Computed values

* isolated Mo⁰–In⁰ atom pair, lowest-energy spin-unrestricted solution found: scalar-relativistic Hartree-Fock (remark: unlike r2SCAN's) 2M_S at R = 1.1 Å 3, 2M_S at R = 1.2 Å 3, 2M_S at R = 1.4 Å 3, 2M_S at R = 1.8 Å 5, 2M_S at R = 2.4 Å 7, 2M_S at R = 2.6 Å 7
* isolated Rb⁰–La⁰ atom pair, lowest-energy spin-unrestricted solution found: scalar-relativistic r2SCAN 2M_S at R = 0.35 Å 0.00, 2M_S at R = 0.4 Å 2, 2M_S at R = 0.45 Å 2, 2M_S at R = 0.5 Å 2, 2M_S at R = 0.6 Å 4, 2M_S at R = 0.7 Å 2
* isolated Be⁰–Mn⁰ atom pair, lowest-energy spin-unrestricted solution found: scalar-relativistic MP2 (remark: less sure, as one determinant describes the pair poorly; unlike r2SCAN's) 2M_S at R = 1.6 Å 5
* isolated Sc⁰–Br⁰ atom pair, lowest-energy spin-unrestricted solution found: scalar-relativistic MP2 (remark: unlike r2SCAN's) 2M_S at R = 1.3 Å 0.00, 2M_S at R = 2 Å 0.00, 2M_S at R = 2.2 Å 0.00
* an isolated pair of neutral Mn and Ir atoms, lowest electronic state found, spin-unrestricted: scalar-relativistic MP2 (remark: unlike r2SCAN's) 2M_S at R = 1.5 Å 0.00, 2M_S at R = 1.6 Å 0.00
* isolated Be⁰–Lu⁰ atom pair, lowest-energy spin-unrestricted solution found: scalar-relativistic MP2 (remark: unlike r2SCAN's) 2M_S at R = 0.3 Å 1, 2M_S at R = 0.35 Å 1
* isolated Be⁰–Ba⁰ atom pair, lowest-energy spin-unrestricted solution found: scalar-relativistic r2SCAN 2M_S at R = 0.4 Å 2, 2M_S at R = 0.45 Å 2, 2M_S at R = 0.6 Å 4, 2M_S at R = 0.7 Å 2, 2M_S at R = 0.8 Å 2, 2M_S at R = 0.9 Å 2
* isolated Br⁰–Ba⁰ atom pair, lowest-energy spin-unrestricted solution found: scalar-relativistic r2SCAN 2M_S at R = 0.8 Å 1, 2M_S at R = 0.9 Å 1, 2M_S at R = 1 Å 1, 2M_S at R = 1.2 Å 3, 2M_S at R = 1.3 Å 3, 2M_S at R = 1.4 Å 3
* isolated He⁰–Ba⁰ atom pair, lowest-energy spin-unrestricted solution found: scalar-relativistic ωB97M-V (remark: unlike r2SCAN's) 2M_S at R = 0.9 Å 0.00, 2M_S at R = 1 Å 0.00, 2M_S at R = 1.1 Å 0.00
* isolated F⁰–Nb⁰ atom pair, lowest-energy spin-unrestricted solution found: scalar-relativistic r2SCAN 2M_S at R = 1.3 Å 2, 2M_S at R = 1.4 Å 2, 2M_S at R = 1.5 Å 4, 2M_S at R = 1.6 Å 4
* isolated Se⁰–In⁰ atom pair, lowest-energy spin-unrestricted solution found: scalar-relativistic PBE0 (remark: unlike r2SCAN's) 2M_S at R = 0.6 Å 1
* isolated H⁰–B⁰ atom pair, lowest-energy spin-unrestricted solution found: scalar-relativistic CCSD(T) (remark: unlike r2SCAN's) 2M_S at R = 0.2 Å 0.00